amorphous In-Zn mixed oxide with a molar In-to-Zn ratio of 1:5, Zn atom (with a share of the trapped electrons; neighbours O at 1.95, 1.97 and 1.99 Å; nearest metal Zn at 2.63 Å; 2.49 Å from the defect) at interstitial H (charge -1; as a hydroxyl; nearest metals Zn at 2.4 Å, Zn at 2.5 Å, Zn at 2.5 Å, Zn at 2.6 Å and Zn at 2.7 Å) by HSE06 ΔSCF on r2SCAN geometries (remark: not checked against measurements; a learned potential made the glass; metals trap two of the electrons, and in HSE06 such forms are almost never as stable as charge +1; includes a lasting rearrangement of the glass; without the cell's charged background, about 0.2 eV higher per unit of positive charge) -> Zn 2p core-level shift (CLS) from the mean Zn binding energy in the pristine film 0.27 eV
InGaZnO4 quenched into the amorphous state at 3 K ps⁻¹, nearest metal to an H on metal at interstitial H (charge -1) by r2SCAN ΔSCF (remark: not checked against measurements; a learned potential made the glass; without the cell's charged background, about 0.2 eV higher per unit of positive charge; most sites include a lasting rearrangement of the glass; most sites probably have a lower form) -> ΔBE(Zn 2p) vs. the defect-free film's Zn mean, avg. of the 10 sites bonded to 3 O + 1 H -0.01 eV, ΔBE(Zn 2p) vs. the defect-free film's Zn mean, avg. of the 5 sites bonded to 4 O + 1 H -0.11 eV
non-crystalline In–Ga–Zn oxide with [In]:[Ga]:[Zn] = 2:1:1, Zn atom (neighbours O at 1.84, 1.87 and 1.98 Å; nearest metal Zn at 2.87 Å; 2.41 Å from the defect) at an O vacancy (charge +2; the missing O was bonded to 2 In, 1 Ga and 1 Zn; nearest metals In at 2.1 Å, Zn at 2.4 Å, Ga at 2.4 Å, In at 2.7 Å and In at 3.5 Å) by r2SCAN ΔSCF (remark: not checked against measurements; a learned potential made the glass; the structure isn't a minimum in HSE06; without the cell's charged background, about 0.2 eV higher per unit of positive charge) -> Zn 2p core-level shift (CLS) from the mean Zn binding energy in the pristine film 0.56 eV
non-crystalline In–Ga–Zn oxide with [In]:[Ga]:[Zn] = 1:1:2, Zn atom (neighbours O at 1.91, 1.92 and 2.00 Å; H at 1.69 Å; nearest metal In at 3.02 Å; 1.69 Å from the defect) at an O vacancy holding two H (charge 0; as two H on metals; the missing O was bonded to 3 In and 1 Zn; nearest metals In at 2.1 Å, Zn at 2.3 Å, In at 2.5 Å, In at 2.6 Å and Zn at 3.4 Å) by r2SCAN ΔSCF (remark: not checked against measurements; a learned potential made the glass; includes a lasting rearrangement of the glass) -> Zn 2p core-level shift (CLS) from the mean Zn binding energy in the pristine film 0.48 eV
amorphous Al2O3/amorphous InGaZn4O7 heterostructure, Zn atom (bonded to 4 O at 1.89 to 2.07 Å and 1 Zn at 2.70 Å; 3.2 Å from the defect's centre; 4.4 Å into the amorphous InGaZn4O7 from the interface) at C on O's site with added H (charge +3; 1.8 Å into the amorphous InGaZn4O7 from the interface) in a stack by r2SCAN ΔSCF on HSE06 geometries (remark: atoms' shifts narrowly missed their lab check; one small model of the interface; includes a wider rearrangement of the stack; a lower structure may be missing) -> EB(Zn 2p, with defect) − EB(Zn 2p, same atom without defect) 1.13 eV
amorphous In-Zn mixed oxide with a molar In-to-Zn ratio of 1:2, nearest metal to an H on metal at interstitial H (charge -1) by HSE06 ΔSCF on r2SCAN geometries (remark: not checked against measurements; a learned potential made the glass; without the cell's charged background, about 0.2 eV higher per unit of positive charge; some sites may ionize in a larger cell; some sites aren't minima in HSE06; some sites include a lasting rearrangement of the glass; most sites probably have a lower form) -> Zn 2p binding energy minus its mean value in the defect-free film (averaged over 7 Zn sites) 0.04 eV, lower end of the range of Zn 2p binding-energy shifts ΔEb at 7 Zn sites (zero at the Zn mean of the film without defects) -0.44 eV, Zn 2p core-level binding energy shift relative to the Zn average in the defect-free film (maximum over 7 sites where the atom is Zn) 0.26 eV
non-crystalline In–Ga–Zn oxide with [In]:[Ga]:[Zn] = 2:1:2, Zn atom (neighbours O at 1.94, 1.95 and 1.96 Å; H at 1.69 Å; nearest metal In at 2.90 Å; 1.69 Å from the defect) at an O vacancy holding one H (charge +1; as H on metal; the missing O was bonded to 3 In and 1 Zn; nearest metals Zn at 1.8 Å, In at 2.2 Å, In at 2.4 Å, In at 2.6 Å and In at 3.2 Å) by HSE06 ΔSCF on r2SCAN geometries (remark: not checked against measurements; a learned potential made the glass; without the cell's charged background, about 0.2 eV higher per unit of positive charge) -> Zn 2p core-level shift (CLS) from the mean Zn binding energy in the pristine film 0.04 eV
amorphous In-Ga-Zn oxide (In:Ga:Zn = 4:2:3), metal atom (of those within 4 Å) whose 1s level changes most at an O vacancy (charge +2) by r2SCAN ΔSCF (remark: not checked against measurements; a learned potential made the glass; without the cell's charged background, about 0.2 eV higher per unit of positive charge; some sites aren't minima in HSE06; some sites include a lasting rearrangement of the glass) -> Zn 2p binding energy minus its mean value in the defect-free film (averaged over 11 Zn sites) 0.48 eV, lower end of the range of Zn 2p binding-energy shifts ΔEb at 11 Zn sites (zero at the Zn mean of the film without defects) -0.22 eV, Zn 2p core-level binding energy shift relative to the Zn average in the defect-free film (maximum over 11 sites where the atom is Zn) 1.10 eV, mean Zn 2p core-level binding-energy shift over the 3 sites bonded to 3 O (relative to the Zn mean in the defect-free film) 0.61 eV, mean Zn 2p core-level binding-energy shift over the 8 sites bonded to 4 O (relative to the Zn mean in the defect-free film) 0.43 eV
amorphous In-Ga-Zn oxide (In:Ga:Zn = 2:1:3), Zn atom (neighbours O at 1.92, 2.01 and 2.13 Å; H at 1.59 Å; nearest metal Zn at 2.86 Å; 1.59 Å from the defect) at interstitial H (charge -1; as H on metal; nearest metals Zn at 1.6 Å, Zn at 1.7 Å, In at 2.9 Å, In at 3.1 Å and Zn at 3.3 Å) by LAK ΔSCF on r2SCAN geometries (remark: not checked against measurements; a learned potential made the glass; usually not the lowest form at this charge; without the cell's charged background, about 0.2 eV higher per unit of positive charge) -> Zn 2p core-level shift (CLS) from the mean Zn binding energy in the pristine film 0.40 eV
non-crystalline In–Ga–Zn oxide with [In]:[Ga]:[Zn] = 4:1:1, Zn atom (neighbours O at 1.92, 1.97, 2.03 and 2.44 Å; nearest metal Zn at 2.84 Å; 3.95 Å from the defect) at an O vacancy (charge +2; the missing O was bonded to 3 In and 1 Ga; nearest metals Ga at 1.6 Å, In at 2.1 Å, In at 2.5 Å, In at 2.8 Å and In at 3.3 Å) by HSE06 ΔSCF on r2SCAN geometries (remark: not checked against measurements; a learned potential made the glass; without the cell's charged background, about 0.2 eV higher per unit of positive charge) -> Zn 2p core-level shift (CLS) from the mean Zn binding energy in the pristine film 0.29 eV
amorphous Ga-Zn oxide (Ga:Zn = 2:1), Zn atom (with a share of the trapped electrons; neighbours O at 1.93, 2.02 and 2.13 Å; nearest metal Ga at 2.35 Å; 3.72 Å from the defect) at interstitial H (charge -1; as a hydroxyl; nearest metals Ga at 2.4 Å, Zn at 2.4 Å, Ga at 2.7 Å, Ga at 2.9 Å and Ga at 2.9 Å) by r2SCAN ΔSCF (remark: not checked against measurements; a learned potential made the glass; metals trap two of the electrons, and in HSE06 such forms are almost never as stable as charge +1; includes a lasting rearrangement of the glass; without the cell's charged background, about 0.2 eV higher per unit of positive charge) -> Zn 2p core-level shift (CLS) from the mean Zn binding energy in the pristine film -0.15 eV
amorphous In-Zn oxide (In:Zn = 1:3), Zn atom (neighbours O at 1.94, 1.97, 1.98 and 2.11 Å; nearest metal Zn at 2.80 Å; 2.64 Å from the defect) at an O vacancy (charge +2; the missing O was bonded to 2 In and 2 Zn; nearest metals In at 2.1 Å, Zn at 2.6 Å, Zn at 2.6 Å, In at 2.7 Å and Zn at 3.2 Å) by LAK ΔSCF on r2SCAN geometries (remark: not checked against measurements; a learned potential made the glass; includes a lasting rearrangement of the glass; without the cell's charged background, about 0.2 eV higher per unit of positive charge) -> Zn 2p core-level shift (CLS) from the mean Zn binding energy in the pristine film 0.38 eV
non-crystalline In–Ga–Zn oxide with [In]:[Ga]:[Zn] = 1:2:1, Zn atom (neighbours O at 1.94, 1.94 and 1.96 Å; H at 1.74 Å; nearest metal Zn at 3.14 Å; 1.74 Å from the defect) at an O vacancy holding one H (charge +1; as H on metal; the missing O was bonded to 1 In, 2 Ga and 1 Zn; nearest metals Zn at 1.9 Å, In at 2.0 Å, Ga at 2.4 Å, Ga at 2.9 Å and Ga at 3.2 Å) by HSE06 ΔSCF on r2SCAN geometries (remark: not checked against measurements; a learned potential made the glass; includes a lasting rearrangement of the glass; without the cell's charged background, about 0.2 eV higher per unit of positive charge) -> Zn 2p core-level shift (CLS) from the mean Zn binding energy in the pristine film -0.28 eV
non-crystalline In–Ga–Zn oxide with [In]:[Ga]:[Zn] = 1:3:6, Zn atom (neighbours O at 1.90, 1.93 and 2.08 Å; H at 1.68 Å; nearest metal Ga at 3.05 Å; 1.68 Å from the defect) at an O vacancy holding one H (charge -1; as H on metal; the missing O was bonded to 2 Ga and 2 Zn; nearest metals Ga at 1.3 Å, Zn at 1.8 Å, Zn at 2.0 Å, Zn at 3.1 Å and Ga at 3.6 Å) by LAK ΔSCF on r2SCAN geometries (remark: not checked against measurements; a learned potential made the glass; metals trap two of the electrons, and in HSE06 such forms are almost never as stable as charge +1; includes a lasting rearrangement of the glass; without the cell's charged background, about 0.2 eV higher per unit of positive charge) -> Zn 2p core-level shift (CLS) from the mean Zn binding energy in the pristine film -0.38 eV
amorphous HfO2/amorphous InGaZnO4 heterostructure, Zn atom (bonded to 4 O at 1.87 to 2.11 Å; 4.0 Å from the defect's centre; 1.3 Å into the amorphous HfO2 from the interface) at an O vacancy with added F (charge +1; 0.8 Å into the amorphous InGaZnO4 from the interface) in a stack by HSE06 ΔSCF (remark: atoms' shifts narrowly missed their lab check; one small model of the interface; includes a wider rearrangement of the stack; atoms move off their sites; the band offset between the layers probably has the wrong sign) -> Zn 2p BE shift (reference: mean peak position inside the amorphous InGaZnO4, defect absent) -0.16 eV
non-crystalline In–Ga–Zn oxide with [In]:[Ga]:[Zn] = 1:3:2, Zn atom (neighbours O at 1.96, 2.00 and 2.00 Å; H at 1.69 and 2.07 Å; nearest metal Ga at 2.94 Å; 1.69 Å from the defect) at an O vacancy holding two H (charge 0; as two H on metals; the missing O was bonded to 1 In, 1 Ga and 2 Zn; nearest metals Zn at 1.7 Å, Ga at 1.9 Å, Zn at 2.3 Å, In at 2.4 Å and Zn at 3.5 Å) by r2SCAN ΔSCF (remark: not checked against measurements; a learned potential made the glass) -> Zn 2p core-level shift (CLS) from the mean Zn binding energy in the pristine film -0.03 eV